{"compound": "MoWSi4", "space_group": "Cmmm", "method": "PBEsol", "average distance from Mo to its 10 nearest neighbors [Å]": 2.607}